c-Si, Co on a lattice site, total spin moment of 2 μB in the -1 charge state and 3 μB in the -2 charge state by DFT-HSE06 (remark: such energies were too low in their lab check) -> vertical transition energy for radiative electron capture, initial charge state -1 0.11 eV, vertical absorption energy for exciting an electron from the defect at charge -2 to the conduction band 0.34 eV, vertical emission energy for recombination of a valence band hole with the defect in charge state -2 0.80 eV, vertical valence-band-to-defect transition energy, initial charge -1 1.04 eV